We ran hybrid DFT (HSE06) on Li₃Y₂AsP₂ (R3̄m) and found that its computed band gap is 0.10 eV.